Calculated properties

Within r²SCAN+U, elpasolite Rb2NaFeF6 is found to have a total magnetic moment per atom of 0.00 μB per atom. tetragonal NdCoSi (space group P4/nmm, tetragonal) was studied in r²SCAN+rVV10 (remark: 4f moments left out), where its total magnetic moment per atom equals 0.00 μB per atom.